Computed values

## Al(CH₃)₂Cl adsorbed on the Mo (321) facet
r2SCAN+rVV10//rev-vdW-DF2 results
remark: the same calculation in rev-vdW-DF2 missed its lab check on binding energies; some starts fell apart, so it may be short-lived
harmonic free energy of adsorption at 10 Pa and 200 °C: -1.71 eV
harmonic free energy of adsorption at 10 Pa and 300 °C: -1.41 eV
harmonic free energy of adsorption at 10 Pa and 400 °C: -1.12 eV

## SiBr2 adsorbed on Si-terminated C54-TiSi2(111)
optB88-vdW//rev-vdW-DF2 results
remark: the same calculation in rev-vdW-DF2 missed its lab check on binding energies; some starts fell apart, so it may be short-lived
harmonic free energy of adsorption at 10 Pa and 200 °C: -0.66 eV
harmonic free energy of adsorption at 10 Pa and 300 °C: -0.39 eV
harmonic free energy of adsorption at 10 Pa and 400 °C: -0.13 eV

## cyclo[CH2CH2CH2CH2CHCH] adsorbed on Al-terminated Al3Ti(110)
optB88-vdW//rev-vdW-DF2 results
remark: the same calculation in rev-vdW-DF2 missed its lab check on binding energies
harmonic free energy of adsorption at 10 Pa and 200 °C: 0.55 eV
harmonic free energy of adsorption at 10 Pa and 300 °C: 0.78 eV
harmonic free energy of adsorption at 10 Pa and 400 °C: 1.02 eV

## CO2 adsorbed on Ni-terminated δ-Ni2Si(100) (axes b < a < c)
optB88-vdW//rev-vdW-DF2 results
remark: the same calculation in rev-vdW-DF2 missed its lab check on binding energies
harmonic free energy of adsorption at 10 Pa and 200 °C: 0.75 eV
harmonic free energy of adsorption at 10 Pa and 300 °C: 0.99 eV
harmonic free energy of adsorption at 10 Pa and 400 °C: 1.22 eV

## SiCl3CH3 adsorbed on Ru(0001)
optB88-vdW//rev-vdW-DF2 results
remark: the same calculation in rev-vdW-DF2 missed its lab check on binding energies
harmonic free energy of adsorption at 10 Pa and 200 °C: 0.50 eV
harmonic free energy of adsorption at 10 Pa and 300 °C: 0.74 eV
harmonic free energy of adsorption at 10 Pa and 400 °C: 0.98 eV

## SiF₂(ads) on Mo₅Si₃(110) with Si termination
optB88-vdW//rev-vdW-DF2 results
remark: the same calculation in rev-vdW-DF2 missed its lab check on binding energies
harmonic free energy of adsorption at 10 Pa and 200 °C: -0.92 eV
harmonic free energy of adsorption at 10 Pa and 300 °C: -0.67 eV
harmonic free energy of adsorption at 10 Pa and 400 °C: -0.42 eV

## adsorbed cyclo[C(CH₃)(SiCl₃)CHCHCHCH] on the Si-terminated PtSi(011) surface (axes b < a < c)
optB88-vdW//rev-vdW-DF2 results
remark: the same calculation in rev-vdW-DF2 missed its lab check on binding energies
harmonic free energy of adsorption at 10 Pa and 200 °C: -0.29 eV
harmonic free energy of adsorption at 10 Pa and 300 °C: 0.02 eV
harmonic free energy of adsorption at 10 Pa and 400 °C: 0.33 eV

## CH₃NH₂(ads) on TaSi₂(10-12) with Si termination
r2SCAN+rVV10//rev-vdW-DF2 results
remark: the same calculation in rev-vdW-DF2 missed its lab check on binding energies
harmonic free energy of adsorption at 10 Pa and 200 °C: 0.16 eV
harmonic free energy of adsorption at 10 Pa and 300 °C: 0.41 eV
harmonic free energy of adsorption at 10 Pa and 400 °C: 0.66 eV